First-principles data

In the lab, SiO2 (amorphous) shows an ionisation energy of 9.4 eV. According to PBEsol, the (001) face of α-cristobalite silicon(IV) oxide in P43212 (8.8 Å film) has an ionisation energy of 8.07 eV.
According to LDA, the (11-20) face of Ga2AlN3 in P3m1 (7.9 Å film) has an ionisation energy of 5.91 eV.
At the LDA level, a two-dimensional (2D) nanosheet of 1T-stannic selenide in P-3m1 (5 layers) shows an ionisation energy of 6.03 eV.
According to LDA, the (11-20) face of Si2CGe in R3m (3.4 Å film) has an ionisation energy of 4.93 eV.
At the r2SCAN level, the (11-20) face of CuPt-ordered Ga0.5Al0.5As (14.0 Å film) shows an ionisation energy of 5.39 eV.
At the PBE level, the (11-20) surface of wurtzite BeTe in P63mc (16.0 Å film) shows an ionisation energy of 5.22 eV.
In the lab, GaN (P63mc) shows an ionisation energy of 7.5 eV (p-type; sum of electron affinity and band gap). According to PBE, the (10-10) face of alpha-gallium mononitride (5.6 Å film) has an ionisation energy of 5.70 eV.
In the lab, the (110) surface of InSb (F-43m) shows an ionisation energy of 4.77 eV (single crystal, (110) face, photoelectric threshold). At the MS2 level, the (110) surface of zinc-blende InSb in F-43m (9.2 Å film) shows an ionisation energy of 4.69 eV.